Calculated properties

Calculations on HfZr2V2N5 in #166 with MS1 (remark: not the ground state; doubtful) yield a density of states within about 0.4 eV of the Fermi energy of 0.548 states/eV per atom. Calculations on Pt2CuAl in P4/mmm with BEEF-vdW yield a density of states within about 0.4 eV of the Fermi energy of 0.222 states/eV per atom. With PBEsol, we obtain for L12 Ni3Fe a density of states within about 0.4 eV of the Fermi energy of 0.863 states/eV per atom, a spin polarization P close to the Fermi level of -59.82 % and a maximum local spin moment of 2.870 μB. In the lab, it shows an ordered moment of 3.1 μB (single crystal, for Fe, 300 K, atomically ordered, neutron scattering). Calculations on Nb with HSE12s yield a density of states within about 0.4 eV of the Fermi energy of 1.284 states/eV per atom. Calculations on Sb substituting for Se (site 3 of 3) in Nb2W2S5Se3 in P1 (1 in 6) with rMS-RPBEl yield a density of states within about 0.4 eV of the Fermi energy of 0.556 states/eV per atom. With PBEsol, we obtain for the Ta_Nb defect in Nb3Mo4 in #148 (1/12 substitution) a density of states within about 0.4 eV of the Fermi energy of 0.616 states/eV per atom. With HSE06, we obtain for the V_Al⁰ defect in PtAlO4 in #109 (24-atom host supercell) a density of states within about 0.4 eV of the Fermi energy of 0.366 states/eV per atom. With r2SCAN+D3(BJ)-ATM+SOC, we obtain for the Ge_As defect (8-fold site) in Zr3Ti4As4 in #71 (12.5% Ge-doped) a density of states within about 0.4 eV of the Fermi energy of 0.637 states/eV per atom. Calculations on Ta substituting for Nb in YNbSi in P4/nmm (1 in 8) with GAM yield a density of states within about 0.4 eV of the Fermi energy of 0.794 states/eV per atom. With rVV10, we obtain for ordered ZrPtGa0.5Al0.5 in #187 a density of states within about 0.4 eV of the Fermi energy of 0.671 states/eV per atom. Calculations on the V_Ir⁰ defect in Ru2IrSi3 in #123 (24-atom host supercell) with optB88-vdW yield a density of states within about 0.4 eV of the Fermi energy of 0.268 states/eV per atom. Calculations on the Al_Pt defect (next to 8 Co and 4 Pt) in Fe3Co2Pt7Ni2 in #123 (14.3% Al-doped) with vdW-DF-cx yield a density of states within about 0.4 eV of the Fermi energy of 1.103 states/eV per atom, a spin polarization P close to the Fermi level of -33.15 %, a total spin moment per cell of 13.47 μB and a maximum local spin moment of 2.890 μB. Calculations on the Y_Cd defect in CdSe in #225 (1/16 substitution) with LDA yield a density of states within about 0.4 eV of the Fermi energy of 0.065 states/eV per atom. With r2SCAN, we obtain for Ti2Co3NiGe4 in #21 a density of states within about 0.4 eV of the Fermi energy of 0.743 states/eV per atom. With HSE06, we obtain for the V_Mg⁰ defect (next to 2 Al and 10 Mg) in Mg14CuAl in #187 (48-atom host supercell) a density of states within about 0.4 eV of the Fermi energy of 0.303 states/eV per atom. With r2SCAN, we obtain for the Bi_Si defect (4-fold site) in Ca2MgCu4Si3 in #115 (1/12 substitution) a density of states within about 0.4 eV of the Fermi energy of 0.372 states/eV per atom. With r2SCAN, we obtain for the In_Al defect (next to 2 Al and 6 Cu) in Ca2Cu7Al3 in #10 (1/6 substitution) a density of states within about 0.4 eV of the Fermi energy of 0.411 states/eV per atom. Calculations on a neutral Zr vacancy (site 4 of 4) in HfZr4Se7Te3 in P3m1 (45-atom cell) with rev-vdW-DF2 yield a density of states within about 0.4 eV of the Fermi energy of 0.378 states/eV per atom. Calculations on Co5PtAl8 in #10 with PBEsol yield a density of states within about 0.4 eV of the Fermi energy of 0.584 states/eV per atom and a ΔE_mix vs. R-3m Pt3Al4 and R-3m Co3Al4 of 5.102 meV per atom. With PBEsol, we obtain for LaY2Ni4Zn2 in #12 a density of states within about 0.4 eV of the Fermi energy of 0.695 states/eV per atom. With r2SCAN, we obtain for the Ge_Ga defect in Ta2GaC MAX phase in #194 (1/8 substitution) a density of states within about 0.4 eV of the Fermi energy of 0.353 states/eV per atom. Calculations on the Bi_Si defect (6-fold site) in Yb3Cu4Si4 in #12 (1/12 substitution) with r2SCAN (remark: doubtful: two programs disagree under PBEsol) yield a density of states within about 0.4 eV of the Fermi energy of 3.379 states/eV per atom. With LDA, we obtain for Sc8As3Te3Se in R-3m a density of states within about 0.4 eV of the Fermi energy of 0.574 states/eV per atom. With GAM, we obtain for the Li_Mg defect in MgCo2B2 in #139 (1/5 substitution) a density of states within about 0.4 eV of the Fermi energy of 0.522 states/eV per atom. With vdW-DF2, we obtain for La2BiO2 in #69 a density of states within about 0.4 eV of the Fermi energy of 0.175 states/eV per atom. With PBEsol, we obtain for Hf4MoGe3 in #15 a density of states within about 0.4 eV of the Fermi energy of 0.546 states/eV per atom. With WC, we obtain for TiRh5As in P4/mmm a density of states within about 0.4 eV of the Fermi energy of 0.832 states/eV per atom. Calculations on the Y_Ta defect in TaSi2 in #153 (1/9 substitution) with PBEsol yield a density of states within about 0.4 eV of the Fermi energy of 0.273 states/eV per atom. With r2SCAN, we obtain for B substituting for C in Sc2ZrAlC in P4/mmm (1 in 6) a density of states within about 0.4 eV of the Fermi energy of 0.370 states/eV per atom. Calculations on TaMn2Fe2Cd in #5 with vdW-DF-cx yield a density of states within about 0.4 eV of the Fermi energy of 0.984 states/eV per atom, a spin polarization P close to the Fermi level of 21.47 % and a maximum local spin moment of 1.400 μB. Calculations on the N_C defect (next to 6 Zr) in ordered Hf0.25Zr0.75C in #166 (1/16 substitution) with rev-vdW-DF2 yield a density of states within about 0.4 eV of the Fermi energy of 0.157 states/eV per atom. Calculations on WMo2Ru5 in #42 with r2SCAN+SOC yield a density of states within about 0.4 eV of the Fermi energy of 0.798 states/eV per atom.